Simulation summary

- Pd7MoSe16 (space group R-3): r²SCAN+rVV10 mass density 7.39 g/cc, formation energy with respect to competing phases 71 meV/atom, E$_{coh}$ per atom 3.65 eV per atom, total density of states (TDOS) at E$_F$ 0.45 per eV per atom
- ScRuH$_3$ (space group No. 221): r²SCAN+rVV10 mass density 5.77 g/cc, E$_{coh}$ per atom 4.01 eV per atom, total density of states (TDOS) at E$_F$ 0.423 per eV per atom
- Sr5CdNb36O96 (space group C2): r²SCAN mass density 5.07 g/cc, formation energy with respect to competing phases 20 meV/atom, E$_{coh}$ per atom 6.66 eV per atom
- Ba$_5$Cd$_2$Sb$_4$O$_2$ (space group No. 12): r²SCAN+rVV10 mass density 6.18 g/cc, formation energy with respect to competing phases -22 meV/atom, E$_{coh}$ per atom 3.90 eV per atom
- SrPd$_5$ (space group No. 191): r²SCAN mass density 9.24 g/cc, formation energy with respect to competing phases -15 meV/atom, E$_{coh}$ per atom 4.09 eV per atom, total density of states (TDOS) at E$_F$ 0.88 per eV per atom; vs experiment: density 9.266 g/cm³ (Cu5Ca type)
- LiNi$_2$Cu$_3$ (space group No. 99): r²SCAN+rVV10 mass density 7.92 g/cc, formation energy with respect to competing phases 36 meV/atom, E$_{coh}$ per atom 3.94 eV per atom, total density of states (TDOS) at E$_F$ 0.56 per eV per atom
- PtCdSi (space group No. 62): r²SCAN mass density 11.04 g/cc, formation energy with respect to competing phases 63 meV/atom, E$_{coh}$ per atom 4.22 eV per atom, total density of states (TDOS) at E$_F$ 0.27 per eV per atom
- ZnAl$_2$Se$_4$ (space group No. 82): r²SCAN mass density 4.28 g/cc, formation energy with respect to competing phases -30 meV/atom, E$_{coh}$ per atom 3.68 eV per atom; vs experiment: density 4.37 g/cm³ (direct experimental density, not x-ray)
- Zr$_7$GeO$_{16}$ (space group No. 1): r²SCAN mass density 5.78 g/cc, formation energy with respect to competing phases 46 meV/atom, E$_{coh}$ per atom 7.18 eV per atom
- Sr3Pd2Au3 (space group Cmcm): r²SCAN mass density 8.55 g/cc, formation energy with respect to competing phases 26 meV/atom, E$_{coh}$ per atom 3.71 eV per atom, total density of states (TDOS) at E$_F$ 0.33 per eV per atom
- ordered GeTe$_{0.25}$Se$_{0.75}$ (space group No. 31): r²SCAN+rVV10 mass density 5.62 g/cc, formation energy with respect to competing phases 69 meV/atom, E$_{coh}$ per atom 3.49 eV per atom
- CoHf$_{24}$Ta$_{24}$N$_{24}$ (space group No. 42), no spin: r²SCAN mass density 14.58 g/cc, E$_{coh}$ per atom 7.49 eV per atom, total density of states (TDOS) at E$_F$ 0.502 per eV per atom
- HfZr27Te26 (space group Amm2), no spin: r²SCAN mass density 7.55 g/cc, E$_{coh}$ per atom 5.00 eV per atom, total density of states (TDOS) at E$_F$ 0.284 per eV per atom
- Zn3Te2Se (space group Imm2): r²SCAN+rVV10 mass density 5.62 g/cc, formation energy with respect to competing phases 14 meV/atom, E$_{coh}$ per atom 2.74 eV per atom
- Y$_4$SbS$_2$ (space group No. 63): r²SCAN mass density 5.18 g/cc, formation energy with respect to competing phases 10 meV/atom, E$_{coh}$ per atom 5.27 eV per atom, total density of states (TDOS) at E$_F$ 0.32 per eV per atom
- NaLiGa2Si4O12 (space group C2): r²SCAN+rVV10 mass density 3.85 g/cc, formation energy with respect to competing phases 5 meV/atom, E$_{coh}$ per atom 5.86 eV per atom
- scheelite-type CaMoO$_4$ (space group No. 88): r²SCAN+rVV10 mass density 4.34 g/cc, formation energy with respect to competing phases -207 meV/atom, E$_{coh}$ per atom 6.06 eV per atom; vs experiment: density 4.35 g/cm³
- Ba$_2$CuScO$_4$ (space group No. 123): r²SCAN+rVV10 mass density 5.53 g/cc, formation energy with respect to competing phases -32 meV/atom, E$_{coh}$ per atom 5.88 eV per atom
- Y3N2 (space group Fddd): r²SCAN+D4 mass density 5.40 g/cc, formation energy with respect to competing phases 57 meV/atom, total density of states (TDOS) at E$_F$ 0.40 per eV per atom
- Ca$_8$Fe$_5$Al$_3$O$_{20}$ (space group No. 1): r²SCAN+U mass density 3.89 g/cc, formation energy with respect to competing phases 13 meV/atom
- Ag2ZnSnS4 (space group I-4): r²SCAN+rVV10 mass density 4.85 g/cc, formation energy with respect to competing phases 8 meV/atom, E$_{coh}$ per atom 3.46 eV per atom; vs experiment: density 4.822 g/cm³ (pirquitasite, X-ray density, natural mineral)
- ZrCu4Ag (space group F-43m): r²SCAN mass density 9.04 g/cc, formation energy with respect to competing phases -24 meV/atom, E$_{coh}$ per atom 4.18 eV per atom, total density of states (TDOS) at E$_F$ 0.61 per eV per atom
- BaCu$_2$Zn$_3$ (space group No. 191): r²SCAN+rVV10 mass density 7.02 g/cc, formation energy with respect to competing phases 86 meV/atom, E$_{coh}$ per atom 2.69 eV per atom, total density of states (TDOS) at E$_F$ 0.50 per eV per atom
- Ag2ZnGeTe2Se2 (space group P1): r²SCAN+rVV10 mass density 5.87 g/cc, formation energy with respect to competing phases 31 meV/atom, E$_{coh}$ per atom 3.07 eV per atom